Simulation summary

[DFT-PBEsol] zinc-blende AlP in F-43m, +2% uniaxial strain along [110] (remark: without LO-TO splitting): highest Γ-point phonon frequency = 434 cm⁻¹; vs observed: unstrained AlP (F-43m): zone-centre TO phonon 54.6 meV, or 440 cm⁻¹ (300 K)